Calculations on Cs<sub>3</sub>GeTe<sub>3</sub> (C2/c) with r2SCAN yield a theoretical band gap E<sub>g</sub> of 1.44 eV.
Calculations on InAl3P4 (P-43m) with an optimally tuned hybrid with spin-orbit coupling yield a theoretical band gap E<sub>g</sub> of 2.58 eV.